Calculated properties

InGaSSe in C2/m, neutral In interstitial, 24-atom cell by HSE06+D3(BJ) => calculated widest gap near the Fermi level 0.929 eV, calculated gap between filled and empty levels 0.000 eV
Mg8LaZn4 in I4/mmm, tetragonal by DFT-PBEsol (remark: doubtful) => density of states within about 0.4 eV of the Fermi level 0.361 states/eV per atom
ordered Rb0.5K0.5MgBi in P4mm, tetragonal, Ca-on-K substitution (CaK), site fraction 1/4 by DFT (r2SCAN) => lattice constant a 4.915 Å, lattice constant c 8.732 Å, mean distance from the doped site to its 9 nearest neighbours 3.512 Å, change in volume per atom 0.634 %
Ba2Ag(110) surface in I4/mmm, tetragonal, thickness t = 11.5 Å by HSEsol+SOC => work function 2.38 eV
tristrontium dibismuthide in R-3, rhombohedral by optB88-vdW (remark: doubtful: it includes the strain energy of another functional's geometry) => energy of formation -0.99 eV/atom
La2Ni3PtSi4 in P-4m2 by HISS => volume 16.3 Å³/atom
Ca2Hf3O8 in C2/m, monoclinic by DFT (r2SCAN) => shortest distance between two atoms 2.022 Å
ordered BeSn0.5Si0.5P2 in I-4, tetragonal, Au-on-Be substitution (AuBe) (site 1 of 2), site fraction 1/10 by r2SCAN+D3(BJ)-ATM (remark: doubtful: the moment doesn't fit the electron count, so bands are partly filled on this k-mesh) => net spin moment of the cell 0.852 μB, largest spin moment on one atom 0.109 μB
ordered ZnSe0.25Te0.75 in P-43m, cubic by hybrid DFT (HSE06) => calculated widest gap near the Fermi level 1.976 eV, calculated gap between filled and empty levels 1.976 eV
In3Cu2Co2Sb3 in P3m1, Ru substituting for Co (next to 1 Cu, 1 In and 6 Sb), 1 in 6 by DFT (r2SCAN) => lattice constant a 4.170 Å, lattice constant c 12.95 Å, mean distance from the doped site to its 8 nearest neighbours 2.711 Å, change in volume per atom 0.992 %
monoclinic Ga2S3 in Cc, Al substituting for Ga (site 1 of 2), 1 in 16 by DFT (r2SCAN) => calculated widest gap near the Fermi level 2.369 eV, calculated gap between filled and empty levels 2.369 eV; vs experiment: undoped Ga2S3 (Cc): band gap 3.2 eV
Sr2Zr2Sb2OF2 in I4/mmm by DFT-PBEsol => energy of formation -2.34 eV/atom
RbScPo2 in R-3m, rhombohedral by LC-ωPBE => bulk modulus 32 GPa
molybdenum triiodide in Pmmn, orthorhombic, Te-on-I substitution (TeI) (site 2 of 4), site fraction 1/24 by DFT (LDA) (remark: doubtful: the cell may not be fully relaxed) => largest spin moment on one atom 2.326 μB
TaNiGe in P-62m, hexagonal, neutral Ta-on-Ni antisite (TaNi), supercell of 27 atoms by DFT (r2SCAN) => density of states within about 0.4 eV of the Fermi level 0.545 states/eV per atom
BaPtBi in P-6m2, hexagonal, neutral Pt-site vacancy (VPt), 24 atoms per supercell, pure elements as reference by hybrid DFT (HSE06) (remark: doubtful: it includes the strain energy of another functional's geometry) => defect formation energy 0.92 eV
TaWMoP3 in R3, rhombohedral, Ti-on-Ta substitution (TiTa), site fraction 1/4 by r2SCAN+SOC => density of states within about 0.4 eV of the Fermi level 0.442 states/eV per atom
BeHg3S4 in I-42m, tetragonal by DFT (r2SCAN) => lattice constant a 5.661 Å, lattice constant c 11.19 Å
Ta5W2 in R-3m, (0001) surface, 6.5 Å film by DFT (r2SCAN) => surface energy 3.53 J/m2
Hg3STe2 in I-4m2, tetragonal by DFT-PBEsol => lowest optical phonon at the zone centre (negative if imaginary) 15.71 cm⁻¹
MnSbS2Cl(010) surface in Pnma, orthorhombic, thickness t = 5.7 Å by sX-LDA (remark: not the ground state) => net moment 1.00 μB/atom
LiFeTi2O6 in R3, rhombohedral, neutral Li-on-Ti antisite (LiTi) (6-fold site), 40 atoms per supercell, pure elements as reference by r2SCAN+rVV10 (remark: not the ground state; doubtful: it includes the strain energy of another functional's geometry) => defect formation energy 8.13 eV
RbAg3Se2 in P-3m1, trigonal by hybrid DFT (HSE06) => calculated band gap 2.71 eV
Pd2AuZn3 in P4/mmm, tetragonal, Ag-on-Pd substitution (AgPd), Ag doping level: 25% by r2SCAN+SOC => density of states within about 0.4 eV of the Fermi level 0.297 states/eV per atom
Ag4TeO5 in I4/m, (100) surface, 12.4 Å film by DFT-PBEsol => work function 6.32 eV
Ca3RhIn3Ge2, thin (10-10)-oriented layer, approximately 13 Å thick, indexed in the unit cell of the ordered structure by DFT (r2SCAN) => density of states within about 0.2 eV of the Fermi level 0.622 states/eV per atom
delafossite AgInO2 in R-3m, Ru substituting for Ag, 1 in 7 by DFT (r2SCAN) => net spin moment of the cell 3.074 μB
Ba2CuN2 in I4/mmm, tetragonal, K-on-Ba substitution (KBa), site fraction 1/10 by SCAN+rVV10 (remark: doubtful: it includes the strain energy of another functional's geometry) => substitution energy 2.22 eV
In2Ga4P3Sb3 in P3m1, trigonal, neutral In-site vacancy (VIn) (next to 3 P and 1 Sb), supercell of 48 atoms by DFT (LDA) (remark: doubtful) => net spin moment of the cell 0.000 μB, largest spin moment on one atom 0.000 μB
Pt5In(010) surface in Cmmm, orthorhombic, thickness t = 11.9 Å by hybrid DFT (HSE06) => calculated band gap 0.00 eV
Ca2MgS3 in Immm, orthorhombic by DFT-PBEsol => hole mass (harmonic mean over directions) 0.491 m_e, shear modulus (Hill average) 42.79 GPa, Young's modulus (Hill average) 105.4 GPa, Poisson's ratio (Hill average) 0.232, longitudinal speed of sound in a polycrystal 6.768 km/s
ordered In0.2Al0.8Sb(100) surface in I-4m2, tetragonal, thickness t = 8.8 Å by DFT (r2SCAN) => electron affinity 4.01 eV